Simulation summary

| Crystal | Symmetry | Functional | Result |
|---|---|---|---|
| Bi$_{2}$MgRa$_{2}$ | #72 | r2SCAN+rVV10 | mean Bader charge (Ra) 1.30 e; mean Bader charge (Mg) 1.46 e; mean Bader charge (Bi) -2.03 e |
| SrZnSn3 | I4mm | r²SCAN | colour CIELAB (L*) 82; colour CIELAB (a*) 0.00; colour CIELAB (b*) -2; colour CIELAB (C*) 2 |